DFT (r2SCAN) predicts that a dilute Sb impurity in Mn3Co8Si5 (Pm-3m) has a heat of solution of Sb on Si's site of 0.73 eV, a heat of solution of Sb on Si's site at saturation of 0.92 eV and a change of volume by one atom of Sb on Si's site of 9.7 Å³.